Within r²SCAN, AlIn3N3As (Pm, monoclinic) ((100) in-plane biaxial strain of +2.4%) is found to have a strain energy per atom of 13.19 meV/atom and an avg. in-plane stress (+ = tension) of 5.135 GPa.
Within PET-OMat-S (machine-learned potential), zinc-blende Si0.5Ge0.5 ([001] axis strained by +2%, remaining dimensions unchanged) is found to have a strain energy per atom of 3.517 meV/atom and an axial stress under uniaxial loading (tensile positive) of 2.529 GPa.
Within SevenNet-l3i5 (machine-learned potential), Sn4Ni3 (C2/m, monoclinic) (uniaxially strained by -1.2% along [100]) is found to have a strain energy per atom of 0.628 meV/atom and an axial stress under uniaxial loading (tensile positive) of -0.920 GPa.
Within SevenNet-0 (machine-learned potential), Zn4Hg3Se3Te4 (R3m) (-2% biaxial strain in the (0001) plane) is found to have a strain energy per atom of 4.629 meV/atom and an avg. in-plane stress (+ = tension) of -1.267 GPa.